Calculated properties

| crystal | symmetry | system | theory | result | expt. |
|---|---|---|---|---|---|
| CdSn2ZnO4 | P4mm | - | HSE06@PBE | calculated minimum vertical band gap 1.717 eV | - |
| Al2BGaN4 | Pm | - | PET-OMat-S (machine-learned potential) | E_f -0.95 eV/atom | - |
| trigonal Te | P3121 | at 1.5 GPa | PBE+D3(BJ) | calculated E_gap 0.00 eV | Te (P3121) at ambient pressure: band gap 0.33 eV (0 K) |
| MoWN2 | P-6m2 | +2.4% biaxial strain in the (10-10) plane, other dimensions held | PET-MAD-S 1.6 (machine-learned potential) | elastic strain energy 25.11 meV atom⁻¹; direction-averaged in-plane stress σip (positive for tension) 15.86 GPa | - |
| AlHfN3Ti3 | P-3m1 | +1% uniaxial deformation along [0001] | LDA | a-axis lattice constant 2.989 Å; cell length c 23.73 Å; D_calc 7.077 g/cm3; ⟨dNN⟩ 2.184 Å; shortest N nearest-neighbour distance 2.051 Å; maximum first-shell bond length around nitrogen 2.177 Å | - |
| AlN | - | at 3 gigapascals | PBE | lowest ω_opt(Γ) (< 0 if imaginary) 235.8 1/cm; mean electronic dielectric constant ε∞ 4.532; n_avg (long-wavelength limit, mean over directions) 2.129; optical anisotropy Δn (ne − no) 0.051 | AlN (P63mc) at ambient pressure: electronic permittivity 4.6; AlN (wurtzite, P63mc) at ambient pressure: refractive index 2.1 (at 555 nm, 300 K) |
| CdCu3O8SiSn | R3m | - | MACE-MPA-0 (machine-learned potential) | elastic stiffness c44 31.62 GPa; νH 0.385; polycrystalline longitudinal sound velocity 5.220 km s⁻¹; S-wave velocity of the polycrystalline material 2.255 km s⁻¹; elastic Debye temperature θD 333.6 K | - |
| In2CdF4 | I4/mmm | - | PBEsol | calculated E_gap 2.33 eV | - |
| InLi2Pd | F-43m | - | PW91 | E_f -0.50 eV/atom | - |
| bridgmanite (MgO3Si) | Pnma | -0.75% uniaxial deformation along [100] | LDA | electron band mass 0.44 m_e | - |
| MoN2V | P4/mmm | at 3 gigapascals | LDA | density of states within about 0.2 eV of the Fermi energy 0.795 states/eV per atom | - |
| HfS3Se3Zr2 | P3m1 | - | rev-vdW-DF2 | V/N 23.6 Å3/atom | - |
| beta-quartz GeO2 | P6222 | - | PBE+D3 | electron band mass 0.38 m_e | - |
| CN3Nb4 | Cmmm | +3.38% shear deformation between [001] and [010] | r²SCAN | ⟨dNN⟩ 2.180 Å; shortest Nb nearest-neighbour distance 2.139 Å; maximum first-shell bond length around niobium 2.296 Å | - |
| AlInMgO4 | R3m | +1% uniaxial deformation along [1-100] | PBE+D3(BJ) | electron band mass 0.30 m_e | - |
| AgMg6Sb | Amm2 | - | PBEsol | E_f -0.10 eV/atom | - |